Computed values

rhombohedral Mg7Sc2 (#160); DFT-r2SCAN; density 2.06 g/cm³; energy above competing phases 19 meV/atom; states at Fermi level 0.67 per eV per atom
monoclinic KNbO2 (#11); r2SCAN+rVV10; density 5.32 g/cm³; energy above competing phases 123 meV/atom; cohesive energy 5.62 eV/atom; states at Fermi level 0.23 per eV per atom
Bi2GeTeO8 (C2); DFT-r2SCAN; density 7.94 g/cm³; energy above competing phases 40 meV/atom; cohesive energy 4.15 eV/atom
cubic Lu5S2Se6 (#212); DFT-r2SCAN; density 6.67 g/cm³; energy above competing phases 88 meV/atom; cohesive energy 5.27 eV/atom; states at Fermi level 0.43 per eV per atom
triclinic CuNbO3 (#2); DFT-r2SCAN; density 4.71 g/cm³; energy above competing phases 48 meV/atom; cohesive energy 5.90 eV/atom
CaMgBiI (P3m1); r2SCAN+rVV10; density 4.77 g/cm³; energy above competing phases 84 meV/atom; cohesive energy 3.05 eV/atom
orthorhombic Te2W (#31); r2SCAN+rVV10; density 9.23 g/cm³; cohesive energy 4.58 eV/atom; states at Fermi level 0.133 per eV per atom; vs observed: density = 9.43 g/cm³ (orthorhombic, 298 K)
SiOS3 (P31); r2SCAN+rVV10; density 1.97 g/cm³; energy above competing phases 119 meV/atom; cohesive energy 4.40 eV/atom
hexagonal Hf4Ni3Pd9 (#187); DFT-r2SCAN; density 12.74 g/cm³; energy above competing phases 38 meV/atom; cohesive energy 5.52 eV/atom; states at Fermi level 0.15 per eV per atom
rhombohedral PtRh2Sn (#166); DFT-r2SCAN; density 13.90 g/cm³; energy above competing phases 35 meV/atom; cohesive energy 5.26 eV/atom; states at Fermi level 0.66 per eV per atom
trigonal Co14Fe12Ga4Rb (#156); DFT-r2SCAN; density 7.44 g/cm³; energy above competing phases 53 meV/atom; cohesive energy 4.51 eV/atom; states at Fermi level 0.31 per eV per atom
monoclinic Hf4N18Si6Ta5 (#12); DFT-r2SCAN; density 9.38 g/cm³; energy above competing phases 152 meV/atom; cohesive energy 6.76 eV/atom; states at Fermi level 0.11 per eV per atom